| Compound | Symmetry | Case | Theory | Remark | Result |
|---|---|---|---|---|---|
| amorphous HfO2 with 6.7 OH per nm² | - | reaction OH* + ethanedithiol → C2H5S2* + H2O (ethanedithiol = 1,2-ethanedithiol), 1.19 nm² cell, gas at 10 Pa | transition-state theory on HSE06-D3(BJ)//r²SCAN+rVV10 | r2SCAN+rVV10 missed its lab check on sticking probabilities; a lower path may exist; one patch of a glass that a learned potential made | activation energy of the reaction from the adsorbed state, from the local Arrhenius slope at 250 °C 0.55 eV; log10(k/s⁻¹) from the adsorbed state at 250 °C 7.2; decadic logarithm of the reaction probability per incident molecule at 250 °C 0.0 |
| the reaction CH3CH2CH2* → CH3CHCH2* + H* on Ir(111) | - | - | RPBE//rev-vdW-DF2 | not checked against measurements | ΔEr (each adsorbed species calculated separately) -0.20 eV |
| ZrO2, tetragonal, S.G. P42/nmc, cation sites 6.25% La and 6.25% Ta | - | stress-free, one quasi-random Zr28La2Ta2O64 cell | r²SCAN+rVV10 | - | density 6.385 g/cm^3; effective polar phonon frequency 208 cm-1 |
| otherwise clean Si(001)-2x1 strained in plane by +1.5% | - | reaction Cl* + H* → HCl(g) (recombinative desorption) at the two atoms of one dimer (Si-Cl and Si-H), 2.44 nm² cell | r²SCAN+rVV10 | - | ΔZPE of reaction (to separated products) -0.08 eV |
| hexagonal lanthanum oxide | - | Y dopant on a La site, net spin 1 μB at charge +1 and 0 μB at charge 0 | HISS | the host also self-traps holes; such values missed their lab check | vertical hole photoionization energy of the defect in charge state +1 2.11 eV |
| a free-standing (-111) film of 5 cation layers cut from monoclinic (P21/c) ZrO2 | - | with 4 H2O taken up on each face per 44 Å² cell | r²SCAN+rVV10 | not checked against measurements; some molecules are loosely bound and turn easily; sensitive to the arrangement of H; the k-mesh can miss a band edge | two-surface average ionization energy (IE) 5.58 eV; mean electron affinity of the two faces 1.34 eV; calculated band gap Eg (counting any surface states) 4.24 eV |
| B–Ge pair (neutral atoms, isolated) | - | lowest electronic state found, spin-unrestricted | scalar-relativistic r²SCAN | - | net number of unpaired electrons at 1.4 Å 1; net number of unpaired electrons at 1.6 Å 3 |
| SiF2N(CH3)2 adsorbed on the Co/Si-terminated CoSi(100) surface | - | - | rev-vdW-DF2 | this method missed its lab check | formation energy referenced to gas-phase CH4, NH3, SiH4, HF and H2 -3.07 eV |
| clean TiN(100) | - | bis(ethylcyclopentadienyl)ruthenium adsorbed on a full inhibitor layer of hexamethyldisilazane (bound by SiMe3(NHSiMe3) → Si2C6H18N* + ½ H2; 1.7 per nm²), less one molecule per cell,, 1.78 nm² cell | r²SCAN+rVV10 | not checked against measurements | energy of molecular adsorption, with negative values meaning bound -1.33 eV |
| interstitial Na atom in the vicinity of the SiO2/Si3N4 interface | - | 2.9 Å into the amorphous SiO2 from interface 2, bonded to 6 O at charge +1 | HSE06 | one site in one model; shallow levels aren't counted | Fermi-level-independent charge state in the band gap of amorphous Si3N4 1 e |
| decomposition SiH3CH2CHCH2* → SiH2CH2CHCH2* + H* over MnP-structured RhSi (011), Si termination, axes b < a < c | - | - | RPBE//rev-vdW-DF2 | not checked against measurements | ΔEr (each adsorbed species calculated separately) -0.76 eV |
| α-alumina | R-3c | O self-interstitial, net spin 0 μB at charge 0 and 1 μB at charge -1 | HISS | one charge is never the lowest (negative U); from an extrapolated curve; such barriers missed their lab check, and real ones can be far lower | classical electron trapping barrier from configuration-coordinate potential energy curves, defect charge 0 before capture 0.05 eV; nonradiative electron capture barrier in the Marcus approximation, charge state 0 before capture 0.01 eV; ΔEb for h⁺ capture (Marcus), initial charge state -1 0.07 eV |
| splitting of surface-bound NH2N into surface-bound NHN and one hydrogen adatom on the (001) face of beta-Mo2N terminated by molybdenum and nitrogen | - | - | harmonic transition-state theory on rev-vdW-DF2 | this method missed its lab check on barriers | log10(kf/s⁻¹) at 200 °C 6.4; log10(kf/s⁻¹) at 300 °C 7.5; log10(kf/s⁻¹) at 400 °C 8.3; log10(k_rev/s⁻¹) at 300 °C, per site at unit coverages -0.3 |
| InGaZnO4 in the R3m structure with 11.1% Nb occupancy of the Zn positions (dopant density 1.4×10²¹ cm⁻³) | - | crystal with Ga and Zn in separate layers, periodic array of neutral dopants, at the undoped r2SCAN lattice, no spin-orbit coupling | TASK on r²SCAN geometries | not checked against measurements | scattering potential of the dopant for conduction electrons (product of cell volume and r.m.s. matrix element, wave vector change 0.73 Å⁻¹, 1.51 eV from the band edge) 17 eV Å³ |
| amorphous InGaZnO4 quenched at 270 K/ps | - | In atom (bonded to 6 O; 3.93 Å from the defect) at an O vacancy (charge 0; the missing O was bonded to 2 In and 2 Zn; nearest metals Zn at 1.7 Å, In at 1.9 Å, In at 2.1 Å, Zn at 2.6 Å and Zn at 3.2 Å) | HSE06 on r²SCAN geometries | such values missed their lab check, which had only other elements; a learned potential made the glass | ¹¹⁵In quadrupolar coupling constant C_Q -169 MHz |
| W_6 on tetragonal W2N (β-Mo2N type), clean (001) surface | - | lowest form found, unreacted with the surface | PBEsol | the same calculation in r2SCAN+rVV10 missed its lab check; a larger cell may hold a lower, longer shape; rests on an intact structure that is metastable against reacting with the surface; the surface is metastable, as it has a lower form | Eb/n relative to isolated adatoms (positive = attractive) 0.97 eV; single-atom removal energy, referenced to an isolated adatom on the surface 1.33 eV; formation energy per atom with respect to bulk metal 1.51 eV; per-atom atomisation energy of the adsorbed cluster into gas-phase atoms, leaving the clean slab 7.63 eV; binding energy relative to separate adsorbed clusters of 4 and 2 atoms (positive if bound) 2.16 eV; binding energy relative to separate adsorbed clusters of 3 and 3 atoms (positive if bound) 1.98 eV |
| wurtzite AlN with Zn on 12.5% of the cation sites and Mo on 4.17% of the cation sites | - | stress-free, one quasi-random Al40Zn6Mo2N48 cell | r²SCAN | - | ε11^S (static, ⊥ c) 9.34; κ33 (static, fixed strain) 11.79 |
| binding of the C3H3N2⁻ anion to [Co(H2O)6]²⁺ yielding [Co(C3H4N2)(OH)(H2O)4]⁺ + H2O in water | - | ligand, in any protonation state: pyrazole | PBE0-D3(BJ)/SMD//B3LYP-D4 with no outer waters | the same calculation in ωB97M-V/SMD missed its lab check; the method's mean absolute error on like measurements is 8.8 log units | log K for binding at 25 °C 13.5 |
| low quartz (silica) | - | defect pair of an O vacancy and H at an interstitial site, charge +1, atom: Si with 1 H at 1.47 Å and 3 O at 1.62 Å, 1.5 Å from the defect | r²SCAN | - | ground-state partial charge on silicon from Bader analysis 3.09 e; Δq_Bader(Si) relative to the pristine bulk -0.14 e |
| interstitial chlorine in amorphous indium zinc oxide (In:Zn = 1:3) | - | at a site where it rests at charge -1 as a chloride ion, with Cl bonded to Zn at 2.26 Å, Zn at 2.62 Å, Zn at 2.79 Å, In at 2.83 Å, Fermi level at the conduction band minimum, against ½Cl2 | HISS | a learned potential made the glass; not checked against measurements; one site in one model; includes a lasting rearrangement of the glass | energy required to form the defect in charge state -1 -0.56 eV |
| the Σ33 (714)[11-2] symmetric tilt grain boundary in fcc Rh | - | - | PBEsol | not checked against measurements; the work of separation may be too high; may not be converged | ideal work of separation 4.31 J/m2 |
| O-deficient orthorhombic Pca2_1 HfO2 with uncompensated vacancies on 1.56% of the O sites | - | stress-free, Hf32O63 cell, uniform polarization reversal through the tetragonal structure | LDA | the same calculation in r2SCAN+rVV10 missed its lab check; real films switch at far lower fields | intrinsic coercive field from the maximum slope of the switching path, forward 19.8 MV/cm; intrinsic coercive field from the maximum slope of the switching path, backward 19.4 MV/cm |
| gaseous [LiCl]2 | - | name: lithium chloride dimer | B2GP-PLYP-D3(BJ)//ωB97X-D3(BJ) | not checked against measurements | IP_vert 10.57 eV; adiabatic ionisation energy 9.44 eV |
| loss of one O atom from adsorbed CH3O to the Mo(321) surface, leaving CH3* and O* | - | - | rev-vdW-DF2 | not checked against measurements | ΔEr (each adsorbed species calculated separately) -1.35 eV |
| the transition state in the aqueous cleavage of the Si-O bond of Si(SiH3)3-OH (a cluster model of silicon) by H3PO4 | - | 3 further explicit waters, etchant at 1 mol/L, direct path with no adduct; at this point: Si-O forms, Si-O breaks and H transfer | ωB97M-V/SMD//B3LYP-D4 | - | Si-O Wiberg bond order (bond to the leaving group) 0.50; IAO partial charge of the central Si 0.44 e; intrinsic atomic orbital (IAO) charge of the departing oxygen -0.79 e; Wiberg bond index (WBI) for the incipient Si–O bond 0.21 |
| rutile titanium dioxide | P42/mnm | Zr dopant on a Ti site, charge 0, atom: Ti with 6 O at 1.92 to 1.99 Å, 3.0 Å from the defect | PBEsol ΔSCF on r²SCAN geometries | such values missed their lab check, which had only other elements | Ti 2p core-level shift relative to the perfect crystal -0.09 eV |
| CuAl2 (copper dialuminide) | I4/mcm | 0.2 at.% excess Cu | r²SCAN + transition-state theory with r²SCAN vibrations | this method missed its lab check on diffusion in compounds; a lower path may exist | Ea of Cu net-transport diffusivity (not tracer) at 300 °C, ∥ c 1.49 eV; log10 of the mass-transport (non-tracer) diffusion coefficient of Cu along the c axis in cm²/s at 100 °C -21.8; log10 of the mass-transport (non-tracer) diffusion coefficient of Cu along the c axis in cm²/s at 300 °C -14.8; log10 of the mass-transport (non-tracer) diffusion coefficient of Cu along the c axis in cm²/s at 400 °C -12.8; pre-exponential factor of the net-transport (non-tracer) diffusion coefficient of Cu along the c axis 0.02 cm²/s; Va of D_Cu parallel to the c-axis (net-transport diffusivity, not tracer) 0.51 atomic volumes |
| amorphous indium-gallium oxide (1:1 In:Ga) | - | Ga atom (bonded to 5 O; to 4 O without the defect; 2.66 Å from the defect) at interstitial H (charge +1; as a hydroxyl; nearest metals In at 2.7 Å, Ga at 2.7 Å, In at 2.7 Å, Ga at 2.8 Å and In at 2.9 Å) | HSE06 on r²SCAN geometries | such values missed their lab check; a learned potential made the glass; includes a lasting rearrangement of the glass | ⁷¹Ga quadrupole coupling C_Q (eQV_zz/h) -11.9 MHz |
| H3O⁺-assisted cleavage of the Ti–N bond in Ti(OH)3-NH2 (a model cluster for the oxidized titanium nitride surface) by HF in water | - | 3 further explicit waters, etchant at 1 mol/L, its parts already together, a path on which the metal first binds the new group | r²SCAN-D4/SMD//B3LYP-D4 | this method missed its lab check; the metal has fewer neighbors than in many solids, so may react far more easily than its film; the metal may hold too few waters; ωB97M-V's barriers on metals are below measured ones | maximum Gibbs energy rise from the reactants or any minimum to a later transition state at 25 °C 39.9 kJ/mol; decadic logarithm of the Eyring–Polanyi rate per bond in s⁻¹ at 25 °C with the pre-formed etchant complex at 1 mol dm⁻³ 5.8 |
| interstitial Cl in amorphous In-Ga-Zn oxide (In:Ga:Zn = 2:1:2) | - | mean over sites, Fermi level at the conduction band minimum, against ½Cl2 | HISS | a learned potential made the glass; not checked against measurements | energy required to form the defect in charge state -1 -1.18 eV |
| gaseous LaCl3(OMe2) | - | name: trichloro(dimethyl ether)lanthanum | ωB97M-V//ωB97X-D3(BJ) | - | lanthanum 5d content of the orbital containing the added electron in the relaxed negative ion 45 %; lanthanum 6s content of the orbital containing the added electron in the relaxed negative ion 35 %; contribution from outside the free atoms' occupied shells to the extra electron's orbital in the optimised anion 16 %; RMS orbital radius of the additional electron in the relaxed negative ion 2.5 Å |
| reactant complex of the gas-phase abstraction Rh(acac)3 + OH → Rh(CH3C(O)CHC(CH2)O)(acac)2 + H2O | - | doublet; acac: acetylacetonate | PBE0-D3(BJ)//ωB97X-D3(BJ) | not checked against measurements | ΔH(298 K) relative to separated reactants -45.2 kJ/mol |